Simulation summary

The reaction SnCl2(g) + H* → SnHCl2* (insertion in a surface bond) at a surface Si atom on hydrogen-terminated Si(111) surface (in-plane supercell area of 1.15 nm²) was studied in transition-state theory on HSE06-D3(BJ)//r2SCAN+rVV10 with a ωB97M-V cluster correction (remark: not checked against measurements), where its log10 of the rate of crossing the barrier in s⁻¹ (from the gas at 1 Torr, per free site, 400 °C) equals -6.8, its log10 of the rate of crossing the barrier in s⁻¹ (from the gas at 1 Torr, per free site, 600 °C) equals -4.9, its log10 of the rate of crossing the barrier in s⁻¹ (from the gas at 1 Torr, per free site, 800 °C) equals -3.6, its log10 of the rate of crossing the barrier in s⁻¹ (from the gas at 1 Torr, per free site, 1000 °C) equals -2.7, its log10 of the rate constant of crossing the barrier in s⁻¹ (from the adsorbed state, 400 °C) equals 0.6 and its log10 of the rate constant of crossing the barrier in s⁻¹ (from the adsorbed state, 600 °C) equals 3.3.

The etch step *PH + HF(g) → F (on 1 Ga) + *PH-H (HF splitting its H-F bond; once the site has reacted with 1 HF) on bare GaP(110) (1.25 nm² cell) was studied in transition-state theory on r2SCAN+rVV10 (remark: not checked against measurements; a higher saddle may lie on the way), where its log10 of the rate of crossing the barrier in s⁻¹ (from the gas at 1 Torr, per free site, 600 °C) equals 1.8, its log10 of the rate constant of crossing the barrier in s⁻¹ (from the adsorbed state, 25 °C) equals -8.3, its log10 of the rate constant of crossing the barrier in s⁻¹ (from the adsorbed state, 250 °C) equals 0.9 and its log10 of the rate constant of crossing the barrier in s⁻¹ (from the adsorbed state, 600 °C) equals 5.9.

The reaction SiHCl3(g) → SiHCl2* + Cl* (dissociative adsorption; SiHCl2 goes to the Ge atom and Cl to the Sn atom) at the two atoms of one dimer (bare Ge and bare Sn) on Ge(001)-(2×1) with all other surface sites capped by H (A = 2.56 nm² per surface cell) was studied in transition-state theory on HSE06-D3(BJ)//r2SCAN+rVV10 (remark: r2SCAN+rVV10 missed its lab check on barriers), where its log10 of the rate of crossing the barrier in s⁻¹ (from the gas at 1 Torr, per free site, 300 °C) equals 0.1, its log10 of the rate of crossing the barrier in s⁻¹ (from the gas at 1 Torr, per free site, 400 °C) equals 0.2, its log10 of the rate of crossing the barrier in s⁻¹ (from the gas at 1 Torr, per free site, 500 °C) equals 0.4, its log10 of the rate constant of crossing the barrier in s⁻¹ (from the adsorbed state, 300 °C) equals 6.1, its log10 of the rate constant of crossing the barrier in s⁻¹ (from the adsorbed state, 400 °C) equals 6.9 and its log10 of the rate constant of crossing the barrier in s⁻¹ (from the adsorbed state, 500 °C) equals 7.5.

The etch step (*O)2SiF2 + CF3(g) → (*O)SiF2• + *OCF3 (CF3• breaking the Si-O back bond, from the O side) on amorphous SiO₂ surface with 4.1 fluorine atoms per square nanometer (initial bond lengths of one Si at the site: Si–F 1.56, 1.58 Å and Si–O 1.60, 1.61 Å, 1.61 Å bond cleaved, 1.45 nm² cell) was studied in transition-state theory on HSE06-D3(BJ)//r2SCAN+rVV10 with a ωB97M-V cluster correction (remark: r2SCAN+rVV10 missed its lab check on barriers; a lower path may exist; one patch of a glass that a learned potential made; one site of one small amorphous model; semilocal DFT tends to lower or remove radicals' barriers; the surface is metastable, as it has a lower form), where its log10 of the rate of crossing the barrier in s⁻¹ (from the gas at 1 Torr, per free site, 25 °C) equals -41.5, its log10 of the rate of crossing the barrier in s⁻¹ (from the gas at 1 Torr, per free site, 250 °C) equals -22.9, its log10 of the rate of crossing the barrier in s⁻¹ (from the gas at 1 Torr, per free site, 600 °C) equals -12.8, its log10 of the rate constant of crossing the barrier in s⁻¹ (from the adsorbed state, 25 °C) equals -33.9 and its log10 of the rate constant of crossing the barrier in s⁻¹ (from the adsorbed state, 250 °C) equals -14.2.

Within transition-state theory on RPBE//r2SCAN+rVV10, the etch step F2(g) → F (on a further Ge) + F (on its neighbour Ge and a further Ge), with the surface's Ge-Ge parted (the first reaction of F2 near the Si-Ge back bond of (*Ge)2SiF2; once the site has reacted with 1 F2) on Si₀.₅Ge₀.₅(100) 2×1 with a single F bonded to each dimer atom (near the site: one Ge atom starts bonded to Si at 2.37, Ge at 2.43, Ge at 2.44, Ge at 2.44 Å, 1.22 nm² cell) (remark: r2SCAN+rVV10 missed its lab check on barriers; another bond may react more easily; one random arrangement of the alloy) is found to have a log10 of the rate of crossing the barrier in s⁻¹ (from the gas at 1 Torr, per free site, 25 °C) of -2.1, a log10 of the rate of crossing the barrier in s⁻¹ (from the gas at 1 Torr, per free site, 250 °C) of 0.3 and a log10 of the rate of crossing the barrier in s⁻¹ (from the gas at 1 Torr, per free site, 600 °C) of 1.7.

The reaction NH3(g) + Cl* → NH2* + HCl(g) (exchange with a surface group; the molecule's H atom bonds to the surface group's Cl atom, and the rest of the molecule stays on the surface) at a surface Ga atom on otherwise clean GaN(101̄0) surface (N-H at a neighbouring site, 1.32 nm² periodic surface cell) was studied in transition-state theory on RPBE//r2SCAN+rVV10 (remark: not checked against measurements; a higher saddle may lie on the way; the barrier may be largely the molecule's release from another site; the products lie above the transition state), where its log10 of the rate of crossing the barrier in s⁻¹ (from the gas at 1 Torr, per free site, 700 °C) equals -4.3, its log10 of the rate of crossing the barrier in s⁻¹ (from the gas at 1 Torr, per free site, 900 °C) equals -3.1, its log10 of the rate of crossing the barrier in s⁻¹ (from the gas at 1 Torr, per free site, 1100 °C) equals -2.2, its log10 of the rate constant of crossing the barrier in s⁻¹ (from the adsorbed state, 700 °C) equals 1.1, its log10 of the rate constant of crossing the barrier in s⁻¹ (from the adsorbed state, 900 °C) equals 3.3 and its log10 of the rate constant of crossing the barrier in s⁻¹ (from the adsorbed state, 1100 °C) equals 4.8.

The reaction AsH3(g) + Cl* → AsH2* + HCl(g) (exchange with a surface group; the two bonds swap partners) at a surface Ge atom on Cl-covered Ge(110) (1.36 nm² cell) was studied in transition-state theory on r2SCAN+rVV10 (remark: not checked against measurements; includes the strain of a crowded layer), where its log10 of the rate of crossing the barrier in s⁻¹ (from the gas at 1 Torr, per free site, 300 °C) equals -15.0, its log10 of the rate of crossing the barrier in s⁻¹ (from the gas at 1 Torr, per free site, 400 °C) equals -12.4, its log10 of the rate of crossing the barrier in s⁻¹ (from the gas at 1 Torr, per free site, 500 °C) equals -10.5, its log10 of the rate constant of crossing the barrier in s⁻¹ (from the adsorbed state, 300 °C) equals -7.3 and its log10 of the rate constant of crossing the barrier in s⁻¹ (from the adsorbed state, 400 °C) equals -4.7.

Within transition-state theory on rev-vdW-DF2//r2SCAN+rVV10, the reaction O-ZnMe* + H2O → O-Zn(OH)* + CH4 (co-reactant's ligand exchange; following O-H* + ZnMe2 → O-ZnMe* + CH4; the grafted Zn is bonded to one O and one OH of the surface) on hydroxylated wurtzite ZnO(0001) with 5.6×10¹⁴ cm⁻² bridging OH groups (A = 1.08 nm² per surface cell) (remark: r2SCAN+rVV10 missed its lab check on barriers; a lower path may exist; the barrier may be largely the molecule's release from another site; the polar slab has an unscreened field) is found to have a log10 of the rate of crossing the barrier in s⁻¹ (from the gas at 1 Torr, per free site, 200 °C) of -1.3, a log10 of the rate of crossing the barrier in s⁻¹ (from the gas at 1 Torr, per free site, 300 °C) of -0.8, a log10 of the rate of crossing the barrier in s⁻¹ (from the gas at 1 Torr, per free site, 400 °C) of -0.5, a log10 of the rate constant of crossing the barrier in s⁻¹ (from the adsorbed state, 100 °C) of -3.9, a log10 of the rate constant of crossing the barrier in s⁻¹ (from the adsorbed state, 200 °C) of -0.4 and a log10 of the rate constant of crossing the barrier in s⁻¹ (from the adsorbed state, 300 °C) of 1.9.

The ligand transfer F* + SiCl(CH3)3 → Cl* + SiF(CH3)3, which hands Cl to a top Zr atom (originally bonded to 5 F and 3 O) on fluorinated (1̄11) surface of monoclinic ZrO₂ with 18.0 F atoms per nm² (surface area of 1.33 nm² per cell) was studied in transition-state theory on r2SCAN+rVV10 (remark: this method missed its lab check on barriers; a lower path may exist; the products lie above the transition state; the starting site has a lower form; the surface is metastable, as it has a lower form), where its log10 of the rate of crossing the barrier in s⁻¹ (from the gas at 1 Torr, per free site, 150 °C) equals -6.8, its log10 of the rate of crossing the barrier in s⁻¹ (from the gas at 1 Torr, per free site, 250 °C) equals -5.5, its log10 of the rate of crossing the barrier in s⁻¹ (from the gas at 1 Torr, per free site, 350 °C) equals -4.6, its log10 of the rate constant of crossing the barrier in s⁻¹ (from the adsorbed state, 150 °C) equals -1.7, its log10 of the rate constant of crossing the barrier in s⁻¹ (from the adsorbed state, 250 °C) equals 0.7 and its log10 of the rate constant of crossing the barrier in s⁻¹ (from the adsorbed state, 350 °C) equals 2.4.

Within transition-state theory on r2SCAN+rVV10, the reaction O-H* + WF6 → O-WF5* + HF (first ligand exchange) on 4H-SiC(0001) terminated by OH at full coverage, one per top Si atom (A = 0.98 nm² per surface cell) (remark: this method missed its lab check on barriers; a lower path may exist; on the hexagonally stacked one of this polytype's two terraces) is found to have a log10 of the rate of crossing the barrier in s⁻¹ (from the gas at 1 Torr, per free site, 100 °C) of -6.4, a log10 of the rate of crossing the barrier in s⁻¹ (from the gas at 1 Torr, per free site, 200 °C) of -5.0, a log10 of the rate of crossing the barrier in s⁻¹ (from the gas at 1 Torr, per free site, 300 °C) of -4.2, a log10 of the rate of crossing the barrier in s⁻¹ (from the gas at 1 Torr, per free site, 400 °C) of -3.5, a log10 of the rate constant of crossing the barrier in s⁻¹ (from the adsorbed state, 100 °C) of 0.9 and a log10 of the rate constant of crossing the barrier in s⁻¹ (from the adsorbed state, 200 °C) of 2.9.

The reaction N-H* + SiMe2Cl2 → N-SiMe2Cl* + HCl (first ligand exchange) on β-Si₃N₄(0001) (NH₂: 6.0/nm², NH: 6.0/nm²) (in-plane supercell area of 1.50 nm²) was studied in transition-state theory on HSE06-D3(BJ)//r2SCAN+rVV10 (remark: r2SCAN+rVV10 missed its lab check on barriers), where its log10 of the rate of crossing the barrier in s⁻¹ (from the gas at 1 Torr, per free site, 100 °C) equals -3.6, its log10 of the rate of crossing the barrier in s⁻¹ (from the gas at 1 Torr, per free site, 200 °C) equals -3.0, its log10 of the rate of crossing the barrier in s⁻¹ (from the gas at 1 Torr, per free site, 300 °C) equals -2.5, its log10 of the rate of crossing the barrier in s⁻¹ (from the gas at 1 Torr, per free site, 400 °C) equals -2.2, its log10 of the rate constant of crossing the barrier in s⁻¹ (from the adsorbed state, 100 °C) equals 2.3 and its log10 of the rate constant of crossing the barrier in s⁻¹ (from the adsorbed state, 200 °C) equals 4.2.

The etch step CF4(g) → CF3 (on 1 Al and 1 O) + F (on 1 Al) (CF4 breaking its C-F bond) on bare amorphous Al2O3 (1.11 nm² cell) was studied in transition-state theory on HSE06-D3(BJ)//r2SCAN+rVV10 (remark: not checked against measurements; one patch of a glass that a learned potential made), where its log10 of the rate of crossing the barrier in s⁻¹ (from the gas at 1 Torr, per free site, 25 °C) equals -25.1, its log10 of the rate of crossing the barrier in s⁻¹ (from the gas at 1 Torr, per free site, 250 °C) equals -13.4, its log10 of the rate of crossing the barrier in s⁻¹ (from the gas at 1 Torr, per free site, 600 °C) equals -7.0, its log10 of the rate constant of crossing the barrier in s⁻¹ (from the adsorbed state, 25 °C) equals -17.6 and its log10 of the rate constant of crossing the barrier in s⁻¹ (from the adsorbed state, 250 °C) equals -4.8.

The reaction SiH2Cl2(g) → SiH2Cl* + Cl* (dissociative adsorption; SiH2Cl goes to the In adatom and Cl to the In rest atom) at an adatom and the nearest rest atom (bare In and bare In) on InN(0001)-(2×2)-In_ad, clean surface (A = 1.30 nm² per surface cell) was studied in transition-state theory on rev-vdW-DF2//r2SCAN+rVV10 (remark: r2SCAN+rVV10 missed its lab check on barriers; a lower path may exist; its electronic state is in doubt; the path was followed in a higher electronic state), where its log10 of the rate of crossing the barrier in s⁻¹ (from the gas at 1 Torr, per free site, 400 °C) equals 0.3, its log10 of the rate of crossing the barrier in s⁻¹ (from the gas at 1 Torr, per free site, 550 °C) equals 0.6, its log10 of the rate of crossing the barrier in s⁻¹ (from the gas at 1 Torr, per free site, 700 °C) equals 0.8, its log10 of the rate constant of crossing the barrier in s⁻¹ (from the adsorbed state, 400 °C) equals 8.2, its log10 of the rate constant of crossing the barrier in s⁻¹ (from the adsorbed state, 550 °C) equals 8.9 and its log10 of the rate constant of crossing the barrier in s⁻¹ (from the adsorbed state, 700 °C) equals 9.5.

Within transition-state theory on ωB97M-V//r2SCAN+rVV10, the reaction AsH3(g) → AsH2* + H* (dissociative adsorption; AsH2 goes to the Ga atom and H to the As atom) at two bonded surface atoms (bare Ga and bare As) on clean GaAs(110) surface under +1.5% in-plane strain (A = 1.39 nm² per surface cell) (remark: r2SCAN+rVV10 missed its lab check on barriers) is found to have a log10 of the rate of crossing the barrier in s⁻¹ (from the gas at 1 Torr, per free site, 400 °C) of -3.6, a log10 of the rate of crossing the barrier in s⁻¹ (from the gas at 1 Torr, per free site, 550 °C) of -2.4, a log10 of the rate of crossing the barrier in s⁻¹ (from the gas at 1 Torr, per free site, 700 °C) of -1.6, a log10 of the rate constant of crossing the barrier in s⁻¹ (from the adsorbed state, 400 °C) of 1.9, a log10 of the rate constant of crossing the barrier in s⁻¹ (from the adsorbed state, 550 °C) of 3.8 and a log10 of the rate constant of crossing the barrier in s⁻¹ (from the adsorbed state, 700 °C) of 5.1.

The reaction OH* + NH3 → NH2* + H2O (surface group's replacement) on amorphous InGaZnO₄ with a surface OH density of 6.9 nm⁻² (in-plane supercell area of 1.16 nm²) was studied in transition-state theory on rev-vdW-DF2//r2SCAN+rVV10 (remark: not checked against measurements; a higher saddle may lie on the way; one patch of a glass that a learned potential made; the barrier may be largely the molecule's release from another site; the products lie above the transition state), where its log10 of the rate of crossing the barrier in s⁻¹ (from the gas at 1 Torr, per free site, 200 °C) equals 2.1, its log10 of the rate of crossing the barrier in s⁻¹ (from the gas at 1 Torr, per free site, 300 °C) equals 2.0, its log10 of the rate of crossing the barrier in s⁻¹ (from the gas at 1 Torr, per free site, 400 °C) equals 1.9, its log10 of the rate constant of crossing the barrier in s⁻¹ (from the adsorbed state, 100 °C) equals 1.8, its log10 of the rate constant of crossing the barrier in s⁻¹ (from the adsorbed state, 200 °C) equals 3.9 and its log10 of the rate constant of crossing the barrier in s⁻¹ (from the adsorbed state, 300 °C) equals 5.4.

Within transition-state theory on r2SCAN+rVV10, the etch step COF2(g) → COF (on 1 O) + F (on 1 Ge) (COF2 breaking its C-F bond) on bare rutile GeO₂(110) slab (simulation cell of 1.07 nm²) (remark: not checked against measurements; sensitive to the slab's thickness) is found to have a log10 of the rate of crossing the barrier in s⁻¹ (from the gas at 1 Torr, per free site, 250 °C) of 2.1, a log10 of the rate of crossing the barrier in s⁻¹ (from the gas at 1 Torr, per free site, 600 °C) of 1.8, a log10 of the rate constant of crossing the barrier in s⁻¹ (from the adsorbed state, 25 °C) of 1.5, a log10 of the rate constant of crossing the barrier in s⁻¹ (from the adsorbed state, 250 °C) of 6.2 and a log10 of the rate constant of crossing the barrier in s⁻¹ (from the adsorbed state, 600 °C) of 8.7.

The etch step HF(g) → F (on 1 In) + H (on 1 P) (HF splitting its H-F bond, starting over In and P) on clean InP(110) surface (simulation cell of 1.47 nm²) was studied in transition-state theory on RPBE//r2SCAN+rVV10 (remark: not checked against measurements), where its log10 of the rate of crossing the barrier in s⁻¹ (from the gas at 1 Torr, per free site, 600 °C) equals 3.7, its log10 of the rate constant of crossing the barrier in s⁻¹ (from the adsorbed state, 25 °C) equals 9.8, its log10 of the rate constant of crossing the barrier in s⁻¹ (from the adsorbed state, 250 °C) equals 10.8 and its log10 of the rate constant of crossing the barrier in s⁻¹ (from the adsorbed state, 600 °C) equals 11.4.

Within transition-state theory on r2SCAN+rVV10, the ligand transfer F* + BBr3 → Br* + BFBr2, which hands Br to a top Zr atom (originally bonded to 6 F) on β-ZrF₄(1̄11) surface (surface area of 1.80 nm² per cell) (remark: this method missed its lab check on barriers) is found to have a log10 of the rate of crossing the barrier in s⁻¹ (from the gas at 1 Torr, per free site, 150 °C) of 1.0, a log10 of the rate of crossing the barrier in s⁻¹ (from the gas at 1 Torr, per free site, 250 °C) of 1.0, a log10 of the rate of crossing the barrier in s⁻¹ (from the gas at 1 Torr, per free site, 350 °C) of 0.9, a log10 of the rate constant of crossing the barrier in s⁻¹ (from the adsorbed state, 150 °C) of 6.7, a log10 of the rate constant of crossing the barrier in s⁻¹ (from the adsorbed state, 250 °C) of 7.8 and a log10 of the rate constant of crossing the barrier in s⁻¹ (from the adsorbed state, 350 °C) of 8.4.

The reaction NH3(g) → NH2* + H* (dissociative adsorption; NH2 goes to the In atom and H to the As atom) at two bonded surface atoms (bare In and bare As) on InAs(110) clean surface (A = 1.57 nm² per surface cell) was studied in transition-state theory on HSE06-D3(BJ)//r2SCAN+rVV10 (remark: r2SCAN+rVV10 missed its lab check on barriers), where its log10 of the rate of crossing the barrier in s⁻¹ (from the gas at 1 Torr, per free site, 400 °C) equals -4.3, its log10 of the rate of crossing the barrier in s⁻¹ (from the gas at 1 Torr, per free site, 550 °C) equals -2.9, its log10 of the rate of crossing the barrier in s⁻¹ (from the gas at 1 Torr, per free site, 700 °C) equals -1.9, its log10 of the rate constant of crossing the barrier in s⁻¹ (from the adsorbed state, 400 °C) equals -2.1, its log10 of the rate constant of crossing the barrier in s⁻¹ (from the adsorbed state, 550 °C) equals 0.7 and its log10 of the rate constant of crossing the barrier in s⁻¹ (from the adsorbed state, 700 °C) equals 2.7.

Within transition-state theory on HSE06-D3(BJ)//r2SCAN+rVV10, the etch step CH2F2(g) → CH2F (on 1 Sb) + F (on 1 Ga) (CH2F2 breaking its C-F bond) on clean GaSb(110) surface (simulation cell of 1.58 nm²) (remark: not checked against measurements) is found to have a log10 of the rate of crossing the barrier in s⁻¹ (from the gas at 1 Torr, per free site, 25 °C) of -10.4, a log10 of the rate of crossing the barrier in s⁻¹ (from the gas at 1 Torr, per free site, 250 °C) of -5.1, a log10 of the rate of crossing the barrier in s⁻¹ (from the gas at 1 Torr, per free site, 600 °C) of -2.0, a log10 of the rate constant of crossing the barrier in s⁻¹ (from the adsorbed state, 25 °C) of -4.3, a log10 of the rate constant of crossing the barrier in s⁻¹ (from the adsorbed state, 250 °C) of 2.7 and a log10 of the rate constant of crossing the barrier in s⁻¹ (from the adsorbed state, 600 °C) of 6.5.